Relaxed structures from a DFT study of Nb on Si's site at the Lomer edge dislocation in Si (Fd-3m)

They can include metastable forms and reference structures, such as a clean host or a free molecule. Learned potentials proposed many of the starting structures, and made any amorphous part.

The defect in the dipole's cell (NbSi559, net moment 1 μB), relaxed in r2SCAN:
560
Lattice="19.118 -19.3038 -1.9265 19.1181 19.3038 1.9234 0 0 15.3992" pbc="T T T"
Si 17.881 -10.192 -0.095
Si 19.196 -17.251 -0.002
Si 21.216 -15.873 -0.002
Si 17.391 -15.839 -0.005
Si 23.504 -11.787 0.022
Si 19.62 -11.746 0.005
Si 15.979 -11.597 -0.035
Si 12.159 -11.539 -0.008
Si 21.586 -10.437 0.05
Si 25.449 -10.384 0.004
Si 10.215 -10.289 -0.004
Si 14.089 -10.273 -0.016
Si 8.273 -6.476 -0.002
Si 12.112 -6.471 -0.002
Si 15.811 -6.305 -0.01
Si 23.358 -6.201 -0.01
Si 27.33 -6.043 -0.005
Si 31.264 -6.036 -0.003
Si 10.19 -5.241 -0.002
Si 6.488 -5.029 -0.002
Si 13.886 -5.017 -0.002
Si 21.335 -4.858 -0.015
Si 25.257 -4.756 -0.011
Si 33.329 -4.74 -0.003
Si 29.297 -4.576 -0.004
Si 8.997 -1.251 -0.001
Si 11.378 -1.243 0
Si 5.408 -0.771 -0.001
Si 1.537 -0.713 -0.001
Si 14.955 -0.745 0.001
Si 18.837 -0.704 0
Si 22.707 -0.676 -0.005
Si 35.9 -0.667 -0.004
Si 26.661 -0.544 -0.003
Si 31.959 -0.541 -0.003
Si 19.328 -6.147 0.142
Si 17.473 -4.72 0.053
Si 18.846 -18.595 1.922
Si 17.577 -14.486 1.923
Si 21.394 -14.504 1.923
Si 23.411 -13.171 1.941
Si 19.528 -13.116 1.926
Si 15.865 -12.944 1.889
Si 10.202 -9.012 1.923
Si 14.063 -9.003 1.92
Si 17.788 -8.986 1.916
Si 21.549 -8.967 1.919
Si 25.445 -8.941 1.923
Si 29.308 -8.927 1.922
Si 8.267 -7.75 1.923
Si 12.134 -7.746 1.923
Si 15.904 -7.612 1.92
Si 23.46 -7.582 1.927
Si 27.368 -7.486 1.923
Si 10.191 -3.996 1.923
Si 6.58 -3.728 1.924
Si 13.801 -3.715 1.925
Si 21.176 -3.46 1.917
Si 25.141 -3.354 1.916
Si 33.456 -3.342 1.922
Si 29.302 -3.113 1.921
Si 8.501 -2.484 1.924
Si 11.875 -2.477 1.925
Si 4.984 -2.104 1.924
Si 15.357 -2.052 1.946
Si 19.178 -2.044 1.926
Si 23.027 -2.044 1.911
Si 35.564 -2.021 1.921
Si 27.042 -1.902 1.918
Si 31.561 -1.893 1.921
Si 7.94 1.887 1.925
Si 12.439 1.903 1.925
Si 3.937 2.014 1.925
Si 16.445 2.027 1.925
Si 20.306 2.057 1.923
Si 24.102 2.095 1.92
Si 34.521 2.104 1.92
Si 27.629 2.48 1.921
Si 31.012 2.49 1.921
Si 10.19 3.112 1.925
Si 6.046 3.331 1.926
Si 14.338 3.346 1.925
Si 18.288 3.44 1.924
Si 22.117 3.46 1.923
Si 25.702 3.717 1.921
Si 32.936 3.74 1.917
Si 29.317 3.997 1.921
Si 8.261 7.478 1.923
Si 12.131 7.484 1.924
Si 16.037 7.572 1.924
Si 19.883 7.564 1.923
Si 23.621 7.623 1.922
Si 27.396 7.75 1.921
Si 10.194 8.924 1.925
Si 14.056 8.935 1.924
Si 17.957 8.957 1.924
Si 21.729 8.983 1.923
Si 25.468 9.008 1.922
Si 23.679 12.99 1.922
Si 16.105 13.137 1.924
Si 19.973 13.107 1.923
Si 18.108 14.495 1.923
Si 21.926 14.484 1.923
Si 19.625 -7.567 1.984
Si 17.33 -3.394 1.97
Si 19.194 -17.251 3.847
Si 21.213 -15.873 3.848
Si 17.385 -15.843 3.847
Si 15.899 -11.678 3.845
Si 19.624 -11.745 3.847
Si 23.469 -11.743 3.848
Si 12.134 -11.552 3.847
Si 21.549 -10.354 3.848
Si 25.445 -10.374 3.848
Si 10.198 -10.293 3.848
Si 14.057 -10.288 3.845
Si 17.784 -10.317 3.846
Si 8.275 -6.476 3.849
Si 12.117 -6.472 3.848
Si 15.823 -6.306 3.848
Si 23.389 -6.17 3.848
Si 27.344 -6.036 3.847
Si 31.27 -6.035 3.847
Si 10.195 -5.242 3.848
Si 6.489 -5.029 3.849
Si 13.896 -5.018 3.849
Si 25.28 -4.743 3.847
Si 33.332 -4.739 3.847
Si 29.306 -4.572 3.847
Si 8.998 -1.252 3.849
Si 11.378 -1.242 3.85
Si 5.409 -0.772 3.85
Si 1.536 -0.713 3.849
Si 22.706 -0.679 3.841
Si 35.9 -0.667 3.846
Si 26.661 -0.547 3.844
Si 31.959 -0.541 3.845
Si 7.544 0.538 3.85
Si 3.602 0.661 3.85
Si 20.652 0.715 3.849
Si 24.52 0.754 3.841
Si 34.095 0.769 3.844
Si 28.125 1.242 3.844
Si 30.509 1.253 3.845
Si 10.191 4.574 3.849
Si 14.216 4.744 3.849
Si 18.112 4.812 3.848
Si 21.932 4.817 3.848
Si 25.614 5.018 3.847
Si 33.05 5.058 3.83
Si 29.328 5.247 3.843
Si 12.154 6.037 3.849
Si 16.109 6.17 3.849
Si 19.978 6.196 3.848
Si 23.687 6.308 3.847
Si 27.4 6.471 3.845
Si 31.25 6.486 3.839
Si 17.954 10.347 3.849
Si 21.725 10.318 3.848
Si 25.461 10.292 3.847
Si 14.054 10.371 3.849
Si 16.035 11.734 3.849
Si 19.879 11.739 3.848
Si 23.615 11.677 3.847
Si 12.126 11.821 3.849
Si 22.115 15.84 3.848
Si 18.287 15.866 3.848
Si 20.305 17.247 3.848
Si 19.521 -6.185 3.878
Si 17.564 -4.802 3.856
Si 21.387 -4.81 3.855
Si 14.945 -0.733 3.865
Si 18.841 -0.7 3.852
Si 12.819 0.561 3.856
Si 16.773 0.676 3.851
Si 6.181 4.717 3.859
Si 8.231 6.032 3.85
Si 18.844 -18.594 5.773
Si 17.577 -14.488 5.772
Si 21.392 -14.502 5.772
Si 19.529 -13.111 5.772
Si 23.395 -13.144 5.771
Si 15.83 -12.99 5.773
Si 10.198 -9.013 5.774
Si 14.054 -9.008 5.773
Si 17.781 -8.983 5.773
Si 21.548 -8.961 5.772
Si 25.445 -8.937 5.772
Si 29.308 -8.926 5.772
Si 8.264 -7.75 5.774
Si 12.129 -7.747 5.773
Si 15.895 -7.618 5.774
Si 19.623 -7.567 5.773
Si 23.464 -7.574 5.772
Si 27.37 -7.484 5.772
Si 10.194 -3.996 5.773
Si 6.58 -3.729 5.774
Si 13.802 -3.717 5.774
Si 17.376 -3.445 5.774
Si 21.208 -3.427 5.774
Si 25.156 -3.342 5.773
Si 33.457 -3.34 5.772
Si 29.307 -3.11 5.772
Si 8.502 -2.487 5.773
Si 11.878 -2.476 5.774
Si 4.985 -2.105 5.774
Si 15.387 -2.082 5.774
Si 19.189 -2.046 5.774
Si 23.05 -2.019 5.774
Si 35.564 -2.019 5.772
Si 27.052 -1.894 5.773
Si 31.563 -1.89 5.772
Si 7.942 1.883 5.778
Si 12.429 1.912 5.775
Si 3.936 2.014 5.775
Si 16.445 2.031 5.774
Si 20.306 2.06 5.773
Si 24.098 2.085 5.773
Si 34.517 2.102 5.77
Si 27.63 2.478 5.77
Si 31.014 2.494 5.765
Si 10.186 3.117 5.775
Si 6.048 3.325 5.78
Si 14.336 3.348 5.774
Si 18.288 3.443 5.774
Si 22.119 3.461 5.773
Si 25.7 3.71 5.772
Si 32.938 3.745 5.757
Si 29.316 3.999 5.768
Si 8.255 7.481 5.774
Si 12.128 7.485 5.774
Si 16.035 7.572 5.774
Si 19.88 7.563 5.773
Si 23.616 7.621 5.773
Si 27.384 7.744 5.772
Si 10.19 8.927 5.774
Si 14.055 8.936 5.774
Si 17.955 8.956 5.774
Si 21.726 8.982 5.773
Si 25.46 9.007 5.772
Si 23.679 12.989 5.772
Si 16.107 13.137 5.774
Si 19.974 13.107 5.773
Si 18.109 14.496 5.773
Si 21.927 14.484 5.773
Si 19.194 -17.251 7.698
Si 21.213 -15.874 7.696
Si 17.385 -15.843 7.697
Si 15.899 -11.678 7.7
Si 19.625 -11.745 7.696
Si 23.469 -11.743 7.695
Si 12.134 -11.552 7.7
Si 21.549 -10.355 7.695
Si 25.445 -10.374 7.695
Si 10.198 -10.293 7.699
Si 14.057 -10.288 7.701
Si 17.784 -10.318 7.7
Si 8.275 -6.476 7.699
Si 12.117 -6.472 7.699
Si 15.823 -6.307 7.699
Si 19.52 -6.185 7.669
Si 23.388 -6.171 7.698
Si 27.344 -6.036 7.697
Si 31.27 -6.035 7.697
Si 10.195 -5.241 7.699
Si 6.49 -5.03 7.699
Si 13.896 -5.018 7.699
Si 17.565 -4.803 7.693
Si 21.386 -4.811 7.693
Si 25.279 -4.743 7.698
Si 33.332 -4.739 7.697
Si 29.306 -4.572 7.697
Si 8.999 -1.257 7.698
Si 11.379 -1.244 7.699
Si 5.409 -0.772 7.699
Si 1.535 -0.713 7.699
Si 14.947 -0.735 7.684
Si 18.842 -0.701 7.696
Si 22.707 -0.679 7.707
Si 35.898 -0.665 7.696
Si 26.666 -0.543 7.701
Si 31.957 -0.539 7.697
Si 7.547 0.531 7.698
Si 12.82 0.56 7.692
Si 3.601 0.66 7.699
Si 16.774 0.676 7.696
Si 20.653 0.715 7.698
Si 24.522 0.754 7.706
Si 34.091 0.77 7.696
Si 28.131 1.248 7.699
Si 30.518 1.264 7.698
Si 10.189 4.575 7.699
Si 6.17 4.733 7.698
Si 14.214 4.745 7.699
Si 18.11 4.811 7.699
Si 21.93 4.816 7.699
Si 25.61 5.016 7.697
Si 33.022 5.028 7.696
Si 29.318 5.241 7.697
Si 8.228 6.034 7.699
Si 12.152 6.038 7.699
Si 16.107 6.17 7.699
Si 19.977 6.196 7.699
Si 23.684 6.308 7.698
Si 27.393 6.468 7.697
Si 31.239 6.477 7.696
Si 17.954 10.347 7.699
Si 21.724 10.318 7.698
Si 25.459 10.291 7.698
Si 14.054 10.371 7.699
Si 16.035 11.734 7.699
Si 19.878 11.739 7.698
Si 23.614 11.677 7.697
Si 12.127 11.821 7.699
Si 22.115 15.84 7.698
Si 18.287 15.867 7.698
Si 20.305 17.247 7.698
Si 18.846 -18.595 9.623
Si 17.577 -14.487 9.621
Si 21.394 -14.504 9.62
Si 23.413 -13.173 9.6
Si 19.527 -13.118 9.616
Si 10.203 -9.012 9.624
Si 14.063 -9.003 9.627
Si 17.788 -8.988 9.63
Si 21.55 -8.969 9.624
Si 25.446 -8.941 9.621
Si 29.308 -8.927 9.622
Si 8.268 -7.75 9.625
Si 12.134 -7.746 9.624
Si 15.905 -7.613 9.627
Si 19.626 -7.569 9.562
Si 23.46 -7.582 9.618
Si 27.369 -7.486 9.622
Si 10.192 -3.998 9.625
Si 6.58 -3.73 9.624
Si 13.801 -3.716 9.623
Si 21.175 -3.464 9.632
Si 17.334 -3.398 9.581
Si 25.142 -3.353 9.628
Si 33.456 -3.34 9.622
Si 29.302 -3.112 9.624
Si 8.501 -2.487 9.624
Si 11.876 -2.478 9.624
Si 4.984 -2.105 9.624
Si 15.36 -2.055 9.603
Si 19.179 -2.045 9.622
Si 23.026 -2.046 9.637
Si 35.564 -2.02 9.621
Si 27.043 -1.901 9.626
Si 31.561 -1.891 9.623
Si 7.943 1.883 9.619
Si 12.439 1.903 9.622
Si 3.936 2.014 9.622
Si 16.445 2.027 9.622
Si 20.306 2.057 9.624
Si 24.103 2.095 9.627
Si 34.517 2.102 9.622
Si 27.631 2.482 9.625
Si 31.014 2.495 9.63
Si 10.19 3.112 9.622
Si 6.049 3.325 9.615
Si 14.339 3.346 9.623
Si 18.288 3.44 9.623
Si 22.118 3.461 9.625
Si 25.704 3.718 9.625
Si 32.939 3.745 9.636
Si 29.318 4.001 9.626
Si 8.255 7.482 9.623
Si 12.128 7.485 9.624
Si 16.035 7.572 9.624
Si 19.88 7.563 9.623
Si 23.616 7.621 9.623
Si 27.384 7.744 9.622
Si 10.19 8.927 9.623
Si 14.055 8.936 9.624
Si 17.955 8.957 9.624
Si 21.726 8.982 9.623
Si 25.46 9.008 9.623
Si 23.679 12.989 9.622
Si 16.107 13.137 9.624
Si 19.974 13.107 9.623
Si 18.109 14.496 9.623
Si 21.927 14.484 9.623
Si 15.865 -12.945 9.657
Si 19.336 -6.166 11.417
Si 19.196 -17.251 11.548
Si 21.216 -15.873 11.546
Si 17.391 -15.839 11.549
Si 23.506 -11.791 11.52
Si 19.619 -11.749 11.537
Si 21.585 -10.444 11.488
Si 25.449 -10.385 11.539
Si 12.114 -6.472 11.55
Si 27.331 -6.043 11.549
Si 31.265 -6.036 11.547
Si 6.489 -5.029 11.55
Si 13.889 -5.018 11.549
Si 17.485 -4.726 11.499
Si 33.329 -4.74 11.547
Si 29.298 -4.576 11.548
Si 8.997 -1.251 11.547
Si 11.378 -1.243 11.548
Si 5.408 -0.771 11.548
Si 1.536 -0.713 11.549
Si 14.955 -0.745 11.546
Si 18.837 -0.704 11.548
Si 35.9 -0.667 11.547
Si 26.661 -0.544 11.549
Si 31.959 -0.541 11.548
Si 7.544 0.539 11.547
Si 12.826 0.554 11.548
Si 3.601 0.662 11.548
Si 16.774 0.674 11.547
Si 20.649 0.711 11.549
Si 34.095 0.77 11.548
Si 28.125 1.244 11.548
Si 30.51 1.254 11.55
Si 10.193 4.572 11.547
Si 6.183 4.715 11.537
Si 14.217 4.743 11.548
Si 18.112 4.81 11.548
Si 21.931 4.818 11.549
Si 25.616 5.023 11.55
Si 8.232 6.03 11.545
Si 12.154 6.036 11.548
Si 16.109 6.169 11.548
Si 19.978 6.196 11.548
Si 23.687 6.309 11.549
Si 17.954 10.347 11.549
Si 21.725 10.318 11.548
Si 25.461 10.292 11.548
Si 14.054 10.371 11.549
Si 16.035 11.734 11.548
Si 19.879 11.739 11.548
Si 23.615 11.677 11.548
Si 12.126 11.821 11.549
Si 22.114 15.84 11.548
Si 18.286 15.867 11.548
Si 20.305 17.247 11.547
Si 15.98 -11.597 11.58
Si 12.159 -11.538 11.555
Si 10.216 -10.288 11.552
Si 14.089 -10.273 11.562
Si 17.881 -10.193 11.64
Si 8.274 -6.476 11.55
Si 15.815 -6.305 11.558
Si 23.361 -6.2 11.554
Si 10.192 -5.242 11.551
Si 21.337 -4.862 11.566
Si 25.26 -4.755 11.555
Si 22.706 -0.676 11.553
Si 24.521 0.756 11.551
Si 33.05 5.058 11.563
Si 29.329 5.249 11.551
Si 27.401 6.474 11.551
Si 31.251 6.486 11.555
Si 18.847 -18.595 13.472
Si 17.584 -14.479 13.472
Si 21.396 -14.505 13.472
Si 23.403 -13.157 13.471
Si 19.539 -13.108 13.471
Si 15.855 -12.955 13.472
Si 21.567 -9.204 13.464
Si 10.243 -9.003 13.474
Si 14.167 -8.967 13.473
Si 25.428 -8.958 13.47
Si 29.302 -8.932 13.472
Si 18.215 -8.655 13.471
Si 8.292 -7.752 13.474
Si 12.197 -7.745 13.474
Si 16.072 -7.612 13.473
Si 23.408 -7.633 13.47
Si 27.354 -7.494 13.472
Nb 20.362 -7.016 13.485
Si 10.19 -3.994 13.473
Si 6.579 -3.727 13.473
Si 13.796 -3.717 13.473
Si 21.18 -3.453 13.474
Si 17.357 -3.432 13.474
Si 25.146 -3.349 13.472
Si 33.456 -3.342 13.472
Si 29.302 -3.113 13.472
Si 8.5 -2.482 13.473
Si 11.874 -2.474 13.474
Si 4.984 -2.103 13.474
Si 15.376 -2.076 13.473
Si 19.179 -2.047 13.474
Si 23.036 -2.04 13.473
Si 35.564 -2.021 13.471
Si 27.046 -1.9 13.472
Si 31.561 -1.893 13.472
Si 7.94 1.887 13.473
Si 12.439 1.903 13.473
Si 3.937 2.014 13.473
Si 16.446 2.027 13.473
Si 20.305 2.056 13.473
Si 24.101 2.095 13.473
Si 34.521 2.104 13.472
Si 27.629 2.48 13.472
Si 31.012 2.491 13.474
Si 10.189 3.112 13.473
Si 6.046 3.331 13.471
Si 14.339 3.346 13.473
Si 18.288 3.44 13.473
Si 22.116 3.46 13.473
Si 25.702 3.717 13.473
Si 32.936 3.74 13.476
Si 29.317 3.998 13.473
Si 8.262 7.477 13.473
Si 12.131 7.483 13.473
Si 16.038 7.571 13.474
Si 19.882 7.564 13.473
Si 23.621 7.623 13.473
Si 27.397 7.752 13.475
Si 10.194 8.924 13.472
Si 14.057 8.935 13.473
Si 17.957 8.957 13.473
Si 21.729 8.983 13.473
Si 25.468 9.009 13.473
Si 23.679 12.99 13.473
Si 16.105 13.137 13.473
Si 19.973 13.107 13.473
Si 18.108 14.496 13.473
Si 21.926 14.484 13.473
Si 7.544 0.539 15.398
Si 12.826 0.555 15.399
Si 3.602 0.662 15.399
Si 16.773 0.675 15.399
Si 20.649 0.711 15.397
Si 24.521 0.756 15.395
Si 34.095 0.769 15.396
Si 28.126 1.244 15.396
Si 30.51 1.254 15.397
Si 10.193 4.572 15.398
Si 6.176 4.725 15.398
Si 14.216 4.743 15.398
Si 18.112 4.81 15.398
Si 21.931 4.818 15.398
Si 25.615 5.022 15.397
Si 33.044 5.05 15.396
Si 29.325 5.246 15.397
Si 8.232 6.03 15.398
Si 12.154 6.036 15.398
Si 16.109 6.169 15.399
Si 19.978 6.196 15.398
Si 23.686 6.309 15.397
Si 27.4 6.472 15.397
Si 31.247 6.482 15.396
Si 17.956 10.347 15.398
Si 21.731 10.319 15.397
Si 25.477 10.294 15.397
Si 14.053 10.37 15.398
Si 16.035 11.734 15.398
Si 19.882 11.739 15.398
Si 23.625 11.676 15.397
Si 12.121 11.819 15.398
Si 22.114 15.84 15.398
Si 18.287 15.866 15.398
Si 20.305 17.247 15.397
